| formula | symmetry | theory | result | measured |
|---|---|---|---|---|
| barium orthothiosilicate (Ba2SiS4) | P2_1/m | HSE | D_calc 3.735 g/cc; avg. NN distance r_NN 2.409 angstrom; unit cell dimension a 6.701 angstrom; b 6.756 angstrom; c 8.916 angstrom; lattice parameter β (conventional cell) 108.3 deg | Ba2SiS4 (orthorhombic, Pnma): density 3.936 g/cm³ (single crystal, X-ray density) |
| Zr2Ta6Rh | Immm | r²SCAN | D_calc 13.79 g/cc; avg. NN distance r_NN 2.801 angstrom; unit cell dimension a 3.338 angstrom; b 9.897 angstrom; c 9.996 angstrom; mean separation ⟨d⟩ between zirconium and its 14 closest neighbors 3.105 angstrom | - |
| Ca4Ag2CN | Amm2 | r²SCAN | D_calc 3.948 g/cc; avg. NN distance r_NN 2.551 angstrom; unit cell dimension a 4.984 angstrom; b 3.554 angstrom; c 19.09 angstrom; mean separation ⟨d⟩ between nitrogen and its 6 closest neighbors 2.455 angstrom | - |
| Al4Si4TeSe3 | Pm | r2SCAN+rVV10 | D_calc 3.313 g/cc; avg. NN distance r_NN 2.427 angstrom; unit cell dimension a 6.659 angstrom; b 3.852 angstrom; c 11.64 angstrom; lattice parameter β (conventional cell) 101.0 deg | - |
| Ni12AlAgCu2 | P-1 | r²SCAN | D_calc 8.989 g/cc; avg. NN distance r_NN 2.447 angstrom; unit cell dimension a 4.320 angstrom; b 6.635 angstrom; c 6.650 angstrom; mean separation ⟨d⟩ between silver and its 12 closest neighbors 2.559 angstrom | - |
| Y3Sn4 | Cmcm | r²SCAN | D_calc 6.415 g/cc; avg. NN distance r_NN 3.051 angstrom; unit cell dimension a 4.328 angstrom; b 11.45 angstrom; c 15.49 angstrom; mean separation ⟨d⟩ between tin and its 8 closest neighbors 3.154 angstrom | - |
| Mg2Ag3PdZn2 | Fmmm | GGA-PBEsol | D_calc 8.004 g/cc; avg. NN distance r_NN 2.758 angstrom; unit cell dimension a 7.154 angstrom; b 8.398 angstrom; c 8.417 angstrom; mean separation ⟨d⟩ between silver and its 12 closest neighbors 2.831 angstrom | - |
| Hf4TiW | Amm2 | r²SCAN | D_calc 12.84 g/cc; avg. NN distance r_NN 2.860 angstrom; unit cell dimension a 3.351 angstrom; b 4.834 angstrom; c 15.10 angstrom; mean separation ⟨d⟩ between titanium and its 12 closest neighbors 3.137 angstrom | - |
| Ti7WO16 | P1 | r²SCAN | D_calc 5.464 g/cc; avg. NN distance r_NN 1.943 angstrom; unit cell dimension a 6.333 angstrom; b 6.884 angstrom; c 6.886 angstrom; mean separation ⟨d⟩ between titanium and its 7 closest neighbors 2.034 angstrom | - |
| HfTi3Ru2 | Amm2 | r²SCAN | D_calc 9.051 g/cc; avg. NN distance r_NN 2.672 angstrom; unit cell dimension a 4.416 angstrom; b 4.414 angstrom; c 9.869 angstrom; mean separation ⟨d⟩ between hafnium and its 14 closest neighbors 2.954 angstrom | - |
| BaMg | P4/mmm | GGA-PBEsol | D_calc 3.420 g/cc; avg. NN distance r_NN 3.708 angstrom; minimum distance between any two atoms 3.708 angstrom | - |
| Zr2Sn3PtSe6Te6 | Cm | rVV10 | D_calc 6.397 g/cc; avg. NN distance r_NN 2.806 angstrom; unit cell dimension a 37.63 angstrom; b 3.998 angstrom; c 6.922 angstrom; lattice parameter β (conventional cell) 100.4 deg | - |
| In6AlGa3P10 | C2 | HSE | D_calc 4.376 g/cc; avg. NN distance r_NN 2.464 angstrom; unit cell dimension a 5.707 angstrom; b 28.77 angstrom; c 5.708 angstrom; lattice parameter β (conventional cell) 90.03 deg | - |
| CdBe2HgTe4 | I-4 | GGA-PBEsol | D_calc 6.370 g/cc; avg. NN distance r_NN 2.533 angstrom; unit cell dimension a 6.101 angstrom; c 11.79 angstrom; mean separation ⟨d⟩ between beryllium and its 4 closest neighbors 2.442 angstrom | - |
| Sc6Fe3Zn3BC2 | C2/m | r²SCAN | D_calc 4.835 g/cc; avg. NN distance r_NN 2.217 angstrom; unit cell dimension a 9.755 angstrom; b 6.473 angstrom; c 7.434 angstrom; lattice parameter β (conventional cell) 102.1 deg | - |
| Hf6CoPt | Pm-3 | r²SCAN | D_calc 14.54 g/cc; avg. NN distance r_NN 2.731 angstrom; mean separation ⟨d⟩ between platinum and its 12 closest neighbors 2.983 angstrom; mean separation ⟨d⟩ between cobalt and its 12 closest neighbors 2.976 angstrom | - |
| NbWNi2Ge2 | Pmn2_1 | r²SCAN | D_calc 10.86 g/cc; avg. NN distance r_NN 2.437 angstrom; unit cell dimension a 3.648 angstrom; b 6.266 angstrom; c 7.216 angstrom; mean separation ⟨d⟩ between niobium and its 16 closest neighbors 2.931 angstrom | - |
| Zn2CdHgTe3Se | Cm | HSE | D_calc 6.168 g/cc; avg. NN distance r_NN 2.616 angstrom; unit cell dimension a 8.823 angstrom; b 8.787 angstrom; c 7.678 angstrom; lattice parameter β (conventional cell) 125.0 deg | - |
| GeC3 | P-4m2 | r²SCAN | D_calc 5.241 g/cc; avg. NN distance r_NN 1.724 angstrom; mean separation ⟨d⟩ between carbon and its 4 closest neighbors 1.744 angstrom; mean separation ⟨d⟩ between germanium and its 4 closest neighbors 1.901 angstrom | - |
| MgPb3TeS2Se | P1 | GGA-PBEsol | D_calc 7.212 g/cc; avg. NN distance r_NN 2.805 angstrom; unit cell dimension a 7.307 angstrom; b 8.377 angstrom; c 8.425 angstrom; mean separation ⟨d⟩ between sulfur and its 6 closest neighbors 2.947 angstrom | - |
| La3YZn3Ga | R3m | r²SCAN | D_calc 6.265 g/cc; avg. NN distance r_NN 3.179 angstrom; unit cell dimension a 5.236 angstrom; c 25.84 angstrom; mean separation ⟨d⟩ between lanthanum and its 8 closest neighbors 3.224 angstrom; mean separation ⟨d⟩ between yttrium and its 8 closest neighbors 3.188 angstrom | - |
| Be3HgS4 | P-43m | HSE | D_calc 4.372 g/cc; avg. NN distance r_NN 2.194 angstrom; unit cell dimension a 5.132 angstrom; mean separation ⟨d⟩ between sulfur and its 4 closest neighbors 2.230 angstrom | - |
| RbNbI2Cl4 | P-1 | GGA-PBEsol | D_calc 3.623 g/cc; avg. NN distance r_NN 2.579 angstrom; unit cell dimension a 6.310 angstrom; b 6.688 angstrom; c 6.945 angstrom; average Cl nearest-neighbor distance 2.350 angstrom | - |
| MgLa2FeSe3S3 | R3 | GGA-PBEsol | D_calc 5.428 g/cc; avg. NN distance r_NN 2.462 angstrom; unit cell dimension a 7.019 angstrom; c 14.87 angstrom; mean separation ⟨d⟩ between sulfur and its 2 closest neighbors 2.394 angstrom; mean separation ⟨d⟩ between selenium and its 2 closest neighbors 2.525 angstrom | - |